| Compound | Case | Theory | Minimum adsorbate–surface O–Ir distance [angstrom] | Largest O-C bond length inside the adsorbate [angstrom] | d(C–H) in the adsorbate [angstrom] | d(O–H) in the adsorbate [angstrom] |
|---|---|---|---|---|---|---|
| HCOOH* on Ir(211) with C5H5 preadsorbed at 1.6 nm⁻² | 1.82 nm² cell | rev-vdW-DF2 | 2.14 | 1.30 | 1.10 | 1.03 |